Simulation summary

Within DFT (r2SCAN), the Cu2Sr3O5 (112) surface (Immm, No. 71) (O termination above Cu, from the bulk band edges) is found to have an ionization energy of 4.94 eV.
The (001) surface of Ba4Mg(CN2)4F2 (P21/c) (ending in N (out of BaN2) over C, BaN and MgF2, from the bulk band edges) was studied in hybrid DFT (HSE06), where its ionization energy equals 5.54 eV.
Within hybrid DFT (HSE06), the iron trigallide (100) surface (P42/mnm, No. 136) (FeGa2 termination above FeGa2, from the bulk band edges) is found to have an ionization energy of 4.82 eV.
Within r2SCAN+rVV10, the (001) surface of CuC4N2H4Cl2 (C2/m) (ending in Cl over 2 H, from the bulk band edges) is found to have an ionization energy of 7.12 eV.
Within DFT (r2SCAN), the hafnium(IV) nitride (001) surface (C2/m, No. 12) (N termination above Hf, from the bulk band edges) is found to have an ionization energy of 5.35 eV.
the BiNiLa (100) surface (F-43m, No. 216) (a half-occupied layer of Ni termination above LaBi, from the bulk band edges) was studied in DFT (r2SCAN), where its ionization energy equals 3.63 eV.
The (10-11) surface of RbTbSe2 (R-3m) (ending in half a plane of Rb over Se, from the bulk band edges) was studied in hybrid DFT (HSE06) (remark: 4f levels left out), where its ionization energy equals 4.69 eV.
the Sn2BeMgAs4 (110) surface (I-4, No. 82) (As termination above MgSn, from the bulk band edges) was studied in hybrid DFT (HSE06), where its ionization energy equals 5.14 eV.
Within hybrid DFT (HSE06), the (10-10) surface of La3MnFeS7 (P63) (ending in S over S and La, from the bulk band edges) is found to have an ionization energy of 6.24 eV.
Within DFT (r2SCAN), the MoLa3N5 (101) surface (I4/mcm, No. 140) (a half-occupied layer of N termination above La, from the bulk band edges) is found to have an ionization energy of 3.85 eV.
The (001) surface of NaPr2IrO6 (P21/c) (ending in 0.5 O (out of 2 O) over PrO, PrO, 2 O, NaIr, 2 O, PrO, PrO, 2 O and NaIr, from the bulk band edges) was studied in hybrid DFT (HSE06) (remark: 4f levels left out), where its ionization energy equals 5.58 eV.
the MoGaCa2O6 (001) surface (P21/c, No. 14) (Ca2O2 termination above 2 O, from the bulk band edges) was studied in r2SCAN+U, where its ionization energy equals 3.16 eV.
Within hybrid DFT (HSE06), the (010) surface of Ba5Si2N6 (P212121) (ending in Ba over Ba, N and N, from the bulk band edges) (remark: The ionisation energy lies outside the usual range, so it may be wrong) is found to have an ionization energy of 1.71 eV.
Within hybrid DFT (HSE06), the (20-1) surface of Y2Ag3BiS6 (C2/m) (ending in half a plane of Ag over Ag and 3 S, from the bulk band edges) is found to have an ionization energy of 4.85 eV.
Within hybrid DFT (HSE06), the (010) surface of Ag2TeO3 (P21/c) (ending in O over Ag, from the bulk band edges) is found to have an ionization energy of 7.18 eV.
The (100) surface of FeB2 (Pnma) (ending in 2 B over Fe, from the bulk band edges) was studied in hybrid DFT (HSE06), where its ionization energy equals 5.75 eV.
Within hybrid DFT (HSE06), the Mg4P6N12S (100) surface (I-43m, No. 217) (a half-occupied layer of P termination above 2 Mg, from the bulk band edges) is found to have an ionization energy of 6.95 eV.
the GaCu2BSe4 (110) surface (I-4, No. 82) (CuBSe2 termination above Se, from the bulk band edges) was studied in DFT (r2SCAN), where its ionization energy equals 5.18 eV.
the GaInZn2O5 (10-10) surface (P63/mmc, No. 194) (Zn2O3 termination above In2Ga2O4, from the bulk band edges) was studied in DFT (r2SCAN), where its ionization energy equals 6.40 eV.
the ordered Sr0.75Ca0.25CuO2 (001) surface (Pmmm, No. 47) (SrO termination above CuO and CaO, from the bulk band edges) was studied in hybrid DFT (HSE06), where its ionization energy equals 3.89 eV.
the Y11Gd5O24 (01-1) surface (P1, No. 1) (GdO3 termination above 2 Y, from the bulk band edges) was studied in hybrid DFT (HSE06), where its ionization energy equals 5.68 eV.
The (110) surface of Ba2ZnTeO6 (Fm-3m) (ending in 2 O over Ba2ZnTeO2, from the bulk band edges) was studied in DFT (r2SCAN), where its ionization energy equals 6.57 eV.
the TaMnCa2O6 (010) surface (P21/m, No. 11) (2 O termination above MnTa, from the bulk band edges) was studied in r2SCAN+U, where its ionization energy equals 5.32 eV.
Within DFT (r2SCAN), the Bi2Ba3TeO9 (0001) surface (P-3c1, No. 165) (a half-occupied layer of Te termination above 3 O, from the bulk band edges) is found to have an ionization energy of 4.23 eV.
the potassium molybdate (100) surface (C2/m, No. 12) (K termination above O, 2 O, K and MoO, from the bulk band edges) was studied in DFT (r2SCAN), where its ionization energy equals 5.07 eV.
the TaTiBiO6 (10-12) surface (P-31c, No. 163) (2 O termination above 2 O and TiTa, from the bulk band edges) was studied in hybrid DFT (HSE06), where its ionization energy equals 6.67 eV.
Within hybrid DFT (HSE06), the (102) surface of DyBi2O4Br (P4/mmm) (ending in O over O and Bi, from the bulk band edges) (remark: 4f levels left out) is found to have an ionization energy of 6.33 eV.
The (010) surface of Ba4Y2Fe2O11 (Pmc21) (ending in O over 2 O, from the bulk band edges) was studied in hybrid DFT (HSE06), where its ionization energy equals 5.60 eV.
Within hybrid DFT (HSE06), the KLi2O3H3 (10-1) surface (P21/m, No. 11) (H termination above KH, from the bulk band edges) is found to have an ionization energy of 5.42 eV.
the MgAgF3 (01-12) surface (R-3c, No. 167) (AgF termination above F, from the bulk band edges) was studied in hybrid DFT (HSE06), where its ionization energy equals 7.53 eV.
the half-Heusler SnAuSc (311) surface (F-43m, No. 216) (a half-occupied layer of Au termination above Sc, from the bulk band edges) was studied in DFT (r2SCAN), where its ionization energy equals 3.41 eV.
Within hybrid DFT (HSE06), the (010) surface of Cu2HgSiSeS3 (Cm) (ending in Cu over S, from the bulk band edges) is found to have an ionization energy of 6.15 eV.